Calculated properties

We ran DFT (r2SCAN) on TlTaS3 [Pnma] and found that its shortest Ta–S bond length is 2.24 Å and its shortest Tl–S bond length is 3.14 Å. We ran DFT (r2SCAN) on CaMgPd2Al2 [P-3m1] and found that its shortest Pd–Al bond length is 2.54 Å, its shortest Mg–Pd bond length is 2.84 Å and its shortest Ca–Al bond length is 3.32 Å. We ran DFT (r2SCAN) on RbIrPoO6 [P312] and found that its shortest Ir–O bond length is 1.93 Å, its shortest Po–O bond length is 2.14 Å and its shortest Rb–O bond length is 2.89 Å. We ran r²SCAN+rVV10 on Li3PaBr8 [R-3m] and found that its shortest Li–Br bond length is 2.59 Å and its shortest Pa–Br bond length is 2.71 Å.